DFT results

With ωB97M-V with measured sublimation enthalpies, we obtain for the reaction MoBr4(g) + 2 HCHO(g) → Mo(s) + 2 CO(g) + 4 HBr(g) (remark: this method missed its lab check) an enthalpy change of the reaction at 298 K of -0.28 eV.
With PBEsol on HSE06 geometries, we obtain for Ge on N's site in beta-Si3N4 (P63/m) (charge -2, spin 1/2, on the N site with 3 Si at a mean 1.74 Å, about Cs symmetry, nucleus: Ge with 3 Si at 2.19 to 2.22 Å, part of the defect, 2.19 Å from the atom with the most spin) (remark: this charge is never the stable one) a nuclear quadrupole coupling constant C_Q of ⁷³Ge of 48.0 MHz and a local spin population from Voronoi analysis of 0.006 electrons.
Calculations on the formation of [Zn(NO3)2(H2O)4] from [Zn(NO3)(H2O)5]⁺ and NO3⁻ in aqueous solution with loss of H2O (ligand, in any protonation state: nitrate) with ωB97M-V/SMD//B3LYP-D4 with no outer waters (remark: this method missed its lab check; the method's mean absolute error on like measurements is 8.1 log units) yield a log10 of the complex formation constant at 25 °C of 1.1 and a standard-state reaction Gibbs free energy (25 °C) of -6.1 kJ/mol.
Calculations on Bi_Hf in hafnon (hafnium orthosilicate) (ground-state structure at each charge state q) with DFT (r2SCAN) (remark: the supercell may bias an open shell's anisotropy; not checked against measurements) yield a lowest principal elastic dipole moment at charge 0 (positive sign: defect expands the lattice) of 12.3 eV, a middle principal value of the elastic dipole tensor P_ij at q = 0 (positive = expands the crystal) of 12.3 eV and a P_1 in the 0 charge state (elastic dipole principal values ordered P_1 ≥ P_2 ≥ P_3, positive for dilatation of the crystal) of 14.1 eV.
With DFT (r2SCAN), we obtain for a Zn atom (bonded to 4 O; 3.94 Å from the defect) at interstitial H (charge -1; as a hydroxyl; nearest metals In at 2.5 Å, In at 2.6 Å, In at 2.8 Å, Zn at 2.8 Å and Ga at 3.0 Å) in amorphous In-Ga-Zn oxide (In:Ga:Zn = 1:1:2) (remark: not checked against measurements; a learned potential made the glass; metals trap two of the electrons, and in HSE06 such forms are almost never as stable as charge +1; includes a lasting rearrangement of the glass; without the cell's charged background, about 0.2 eV higher per unit of positive charge; with the core hole its sign may differ) an initial-state Zn 1s binding energy relative to the average for zinc in the defect-free film of -0.35 eV and a ΔE_B(Zn 1s, initial state) with respect to the same site in the defect-free cell of 0.18 eV.
Calculations on the aqueous half-reaction [SnF2(OH)2(H2O)2] + 2 e⁻ ⇌ [SnF2(OH)2]²⁻ + 2 H2O with PBE0-D3(BJ)/SMD//B3LYP-D4 with 12 explicit outer waters (remark: the method's mean absolute error on like measurements is 0.19 V) yield an E° vs SHE of -0.24 V.
Calculations on the reaction PH3(g) → PH2* + H* (dissociative adsorption; PH2 goes to the Si atom and H to the Ge atom) at the two atoms of one dimer (bare Si and bare Ge) on clean Si0.75Ge0.25(001)-(2×1) surface, pseudomorphically strained to Si (−1.0% strain) (A = 2.36 nm² per surface cell) with transition-state theory on RPBE//r2SCAN+rVV10 (remark: r2SCAN+rVV10 missed its lab check on barriers; one random arrangement of the alloy) yield a log10 of the rate constant in s⁻¹ from the adsorbed state at 800 °C of 8.9 and a log10 of the rate constant in s⁻¹ from the adsorbed state at 1000 °C of 9.5.
Calculations on the gas-phase dissociation SiMe(NH2)3 → Si(NH2)3 + CH3 with PBE0-D3(BJ)//ωB97X-D3(BJ) (remark: not checked against measurements) yield a bond dissociation energy at 0 K of 3.85 eV.
With DFT (r2SCAN), we obtain for O_As at the Ga core of the 90° Shockley partial dislocation in gallium(III) arsenide (F-43m, no. 216) (Burgers vector 1/6⟨112⟩, line along ⟨110⟩, glide plane (111), core structure: glide set, with the double-period reconstruction, one defect per 16.0 Å of line) (remark: not checked against measurements) an ε(+1/-1) − E_VBM in the bulk of 0.71 eV.
Calculations on Me-amd adsorbed on Al/Ni-terminated NiAl(110) (Me-amd: N,N'-dimethylacetamidinate) with RPBE//rev-vdW-DF2 (remark: the same calculation in rev-vdW-DF2 missed its lab check) yield a formation energy referenced to gas-phase CH4, NH3 and H2 of 5.06 eV.
Calculations on a Zn atom (bonded to 5 O at 1.98 to 2.27 Å) in amorphous mixed oxide of indium, gallium and zinc in the atomic proportions 2:2:1 (defect-free quenched configuration #4) with DFT (r2SCAN) (remark: such values missed their lab check; a learned potential made the glass) yield a C_Q(⁶⁷Zn) of -16.7 MHz and a η_Q of 0.49.
With HSE06 ΔSCF on r2SCAN geometries, we obtain for a vacancy of C next to a vacancy of Si in 4H-SiC (P63mc) (4H polytype, charge -2, on the Si site with 4 C at 1.88 to 1.89 Å and the C site with 4 Si at 1.88 to 1.90 Å, atom: C with 3 Si at 1.77 to 1.79 Å, 2.1 Å from the defect) (remark: such values missed their lab check) a C 1s binding energy shift with respect to the corresponding site in the pristine bulk of -2.68 eV and a C 1s core-level binding energy shift relative to the average over C sites in the perfect crystal of -2.70 eV.